First-principles data

Within HSE06 hybrid DFT, Ca incorporated on the Si sublattice in 3C-SiC (q = +1, spin state 2S = 3) (remark: from a small supercell, whose images affect the defect strongly) is found to have a d(Ca–C) for the 4 closest C atoms of 2.24 Å and a longitudinal force constant Φ$_L$(Ca–C) for the 4 C atoms nearest to Ca of 7.5 eV/Å².